Crystal, Symmetry, Theory, Result, expt.
C₉H₁₈N₂O₃S, P2₁, r2SCAN+rVV10 shifted to the HSE06 gap, "E_onset (direct absorption, α = 1/μm) 6.31 eV; computed E_onset − Eg 0.05 eV; E_onset (direct absorption, α = 10/μm) 6.37 eV; α_dir(589 nm) 0.00 per μm; ideal solar cell efficiency for a 0.5 μm thick absorber with direct absorption only 0.0 %", -
Nb₂Zn₃Ga, R3̄m, r2SCAN meta-GGA, incompressibility 158 GPa, -
ordered KCd₀.₅Zn₀.₅Cl₃, R3̄, r2SCAN+rVV10, "n(K 3p) per atom summed over filled states 6.0; potassium 3p band centre (filled states only, valence band top at zero) -11.40 eV; n(Cd 4d) per atom summed over filled states 10; cadmium 4d band centre (filled states only, valence band top at zero) -6.78 eV; n(Zn 3d) per atom summed over filled states 10; zinc 3d band centre (filled states only, valence band top at zero) -5.08 eV", -
Sr₂Au₆SiAs, Pmmn, r2SCAN meta-GGA, density of states at the Fermi energy including spin-orbit interaction 0.37 per eV per atom, -
ZnGa₂TeSe₃, P1, r2SCAN+rVV10 shifted to the HSE06 gap, "long-wavelength refractive index 2.70; high-frequency dielectric constant 7.32; index of refraction n for 589 nm light 2.99; long-wavelength birefringence 0.039; double refraction for 589 nm light 0.100; E_onset (direct absorption, α = 1/μm) 2.37 eV", -
Y₂AuGa₃, Fmmm, r2SCAN meta-GGA, mean atomic volume 20.8 Å^3/atom, -
Y₃Ru₃Ge₂Si, P6̄2m, r2SCAN meta-GGA, incompressibility 135 GPa, -
In3Te, P63/mmc, r2SCAN+rVV10, bare intraband plasma frequency ħω_p 4.97 eV; smallest principal value of unscreened ħω_p 4.60 eV; lowest plasmon excitation energy 11.67 eV; localized surface plasmon resonance quality factor −ε1/ε2 at 633 nm 0.44; solar absorptance αs (opaque) 31 %; T_lum (film thickness 10 nm) 12 %, -
Lu₆WO₁₂, R3̄, r2SCAN shifted to the HSE06 gap, "E_onset (direct absorption, α = 1/μm) 4.43 eV; computed E_onset − Eg 0.09 eV; E_onset (direct absorption, α = 10/μm) 4.86 eV; α_dir(589 nm) 0.00 per μm; ideal solar cell efficiency for a 0.5 μm thick absorber with direct absorption only 0.0 %", -
Na₄SrHg₃F₁₂, Im3̄, r2SCAN meta-GGA, closest Na–F contact distance 2.20 Å; closest Hg–F contact distance 2.21 Å; closest Sr–F contact distance 2.79 Å, -
CsTmZnSe₃, Cmcm, r2SCAN+rVV10, incompressibility 31 GPa, -
Fr2Au2P2Se6, C2/m, r2SCAN+rVV10, ΔE_hull 0.0 meV/atom; volumetric mass density 6.18 g/cc; formation enthalpy with spin-orbit coupling -0.558 eV atom⁻¹, -
Ca3Au4In7, C2/m, r2SCAN meta-GGA, shear modulus μ 24.6 GPa; Young's modulus E 65.8 GPa; Poisson ratio (ν) 0.34; volumetric mass density 8.58 g/cc; hydrostatic bulk modulus 66.4 GPa; universal anisotropy factor AU 0.37, -
La₃Ag₄Au₄, Immm, r2SCAN meta-GGA, colour parameter L* 79; CIELAB a* 1; CIELAB yellow-blue coordinate b* 11; CIELAB chroma C* 11, -
NbCrP, P-62m, r2SCAN meta-GGA, EFG tensor eigenvalue Vzz for Nb -4.58 ×10²¹ V/m²; ηQ(Nb) 0.27; abs(CQ) for Nb 35.5 MHz; max. NQR freq. (Nb) 5.87 MHz; EFG tensor eigenvalue Vzz for Cr -0.78 ×10²¹ V/m²; ηQ(Cr) 0.34, -
YFe₃Si₂, P6/mmm, r2SCAN meta-GGA, mean atomic volume 14.3 Å^3/atom, -
Cr2Rh3, I4/mmm, r2SCAN meta-GGA, mean atoms-in-molecules (AIM) basin volume for Cr 10.2 Å³; mean atoms-in-molecules (AIM) basin volume for Rh 15.8 Å³, -
BaIrZnGa₂, P4/mmm, r2SCAN meta-GGA, average Bader charge of Ba 1.11 e; average Bader charge of Ir -1.45 e; average Bader charge of Zn 0.10 e; average Bader charge of Ga 0.12 e, -
TlYbInTe3, Cmcm, r2SCAN+rVV10, mean atoms-in-molecules (AIM) basin volume for Tl 31.8 Å³; mean atoms-in-molecules (AIM) basin volume for Yb 17.8 Å³; mean atoms-in-molecules (AIM) basin volume for In 22.2 Å³; mean atoms-in-molecules (AIM) basin volume for Te 42.9 Å³, -
copper divanadate (Cu₂V₂O₇), C2/c, r2SCAN meta-GGA, average on-site plus induced spin moment μs per Cu 0.80 μ_B, -
Ir6Zn5Ga, Immm, r2SCAN meta-GGA, formation energy per atom -0.26 eV atom⁻¹, -
Mg₆GaAl₂, C2/c, r2SCAN meta-GGA, ratio of absorption cross-section to particle volume for a small sphere suspended in water at wavelengths of 400 to 700 nm 5.9 μm²/μm³; ratio of absorption cross-section to particle volume for a small sphere suspended in water at wavelengths of 700 to 1350 nm 1.5 μm²/μm³, -
Rb2NaInF6, Fm-3m, r2SCAN meta-GGA, formation energy per atom -3.02 eV atom⁻¹, -
YMgNiCu, F4̄3m, r2SCAN meta-GGA, mean atomic volume 17.4 Å^3/atom, -
ordered Cs₀.₅Rb₀.₅ZnSb, P3̄m1, r2SCAN+rVV10, EFG tensor eigenvalue Vzz for Cs -10.1 ×10²¹ V/m²; ηQ(Cs) 0.00; abs(CQ) for Cs 0.836 MHz; max. NQR freq. (Cs) 0.179 MHz; EFG tensor eigenvalue Vzz for Rb -3.00 ×10²¹ V/m²; ηQ(Rb) 0.00, -
KInSnCl₆, P312, r2SCAN+rVV10, electron effective mass mn* (density of states) 0.99 mₑ; conduction band effective density of states Nc at 300 K 2.5e+19 cm⁻³; energy offset of the second conduction band from the first 0.89 eV; mh 5.6 mₑ; hole density-of-states effective mass 7.5 mₑ; effective density of states for holes at T = 300 K 5.2e+20 cm⁻³, -
Sr₃MgIn₂, Cmmm, r2SCAN meta-GGA, closest Sr–In contact distance 3.45 Å; closest Sr–Mg contact distance 3.54 Å, -
calcium sulfhydrate (Ca(SH)₂), P3̄m1, r2SCAN+rVV10, "n(H 1s) per atom summed over filled states 0.5; hydrogen 1s band centre (filled states only, valence band top at zero) -4.47 eV; n(S 3p) per atom summed over filled states 5.0; sulfur 3p band centre (filled states only, valence band top at zero) -1.76 eV", -
Ba₄CuZn₄, P4₂/nmc, r2SCAN+rVV10, formation energy per atom -0.08 eV atom⁻¹, -
alpha-PbCl2-type manganous fluoride, -, r2SCAN+U, formation energy per atom -2.90 eV atom⁻¹, "MnF2 (P42/mnm): formation enthalpy = -189 kcal/mol (single crystal, 298 K)"
LiSrInO₃, P2₁/m, r2SCAN meta-GGA, average Bader charge of Li 0.86 e; average Bader charge of Sr 1.60 e; average Bader charge of In 1.85 e; average Bader charge of O -1.44 e, -
La₃Mg₇Pt₄, C2/m, r2SCAN meta-GGA, interband ε2 at 0.5 eV 84; interband ε2 at 0.75 eV 50; interband ε2 at 1 eV 38; interband ε2 at 1.25 eV 32; interband ε2 at 1.5 eV 23; interband ε2 at 2 eV 14, -